First-principles data

clean Si(111)-2×2 with adatoms, band of the umbrella of CH3 bonded to Si (one mode per cell) at the reacting site after the step SiH3CH3(g) → SiH2CH3* + H* (at an adatom and the nearest rest atom (bare Si and bare Si)), 1.5 nm² cell
functional: rev-vdW-DF2
remark: the product may have lower forms
harmonic wavenumber: 1232 cm-1